First-principles data

1. InGaZnO4 (space group P2/m), Sn on Ga's site next to interstitial F, with its cations ordered, net spin 1 μB at charge +1 and 0 μB at charge 0: HISS mass-weighted displacement ΔQ between the charge states (+1/0) 5.17 amu^½ Å, largest displacement of an atom between the charge states (+1/0) 0.61 Å
2. diamond cubic Si, nearest-neighbor Al_Si–Sn_Si pair, total spin moment of 1 μB in the 0 charge state and 0 μB in the -1 charge state: HSE (remark: the pair isn't bound at some charges) mass-weighted displacement ΔQ between the charge states (0/-1) 1.31 amu^½ Å, largest displacement of an atom between the charge states (0/-1) 0.07 Å